Task: estimate the r²SCAN+D3(BJ) result for HfZrS$_{3}$Se (space group Pm, monoclinic) (ε_[001] = -2%, uniaxial).
Answer: cell volume per atom 23 Å^3/atom

Task: estimate the r²SCAN result for CaAl$_{2}$C$_{2}$ (space group P$\bar{3}$m1, trigonal) ((0001) plane strained biaxially by -2.4%).
Answer: cell volume per atom 12 Å^3/atom

Q: What does r²SCAN give for LaCuSnS$_{3}$ (space group P2$_{1}$/m, monoclinic) ((001) plane strained biaxially by -2%) (remark: doubtful: it relaxed to a cell whose proportions differ from the given one's by over 8%)?
A: The theoretical energy gap is 1.8 eV.

Q: What does LDA give for YNiHgSn$_{2}$ (space group I$\bar{4}$m2, tetragonal)?
A: The electronic density of states near the Fermi level (within about 0.2 eV) is 0.319 states/eV per atom.

Q: What does GGA-PBEsol give for AuBS$_{2}$ (space group P2$_{1}$, monoclinic) (remark: doubtful)?
A: The average electronic part of the relative permittivity is 11.06 and the mean long-wavelength refractive index is 3.325.

Task: estimate the r²SCAN result for BaCaB$_{2}$O$_{5}$ (space group C2, monoclinic).
Answer: lowest zone-centre optic mode frequency (negative when imaginary) -32.36 cm⁻¹, average electronic part of the relative permittivity 2.887 and mean long-wavelength refractive index 1.699

Q: What does PET-MAD-S 1.6 (machine-learned potential) give for Cs$_{2}$InSb (space group Amm2, orthorhombic)?
A: The cell volume per atom is 48 Å^3/atom.

Task: estimate the GGA-PBEsol result for Ta3WCo2 (space group Fmm2) (+1.5% biaxial strain in the (001) plane, other dimensions held).
Answer: lowest zone-centre optic mode frequency (negative when imaginary) 83.39 cm⁻¹